* Cu (space group Fm-3m, no. 225): HSE03 DOS near E_F (about ±0.2 eV) 0.235 states/eV per atom, ⟨v_F⟩ 14.05 10⁵ m/s
* Sc2Si4O11 (space group P-1, no. 2): MACE-MPA-0+D3(BJ) (machine-learned potential) V/N 14.5 Å³ per atom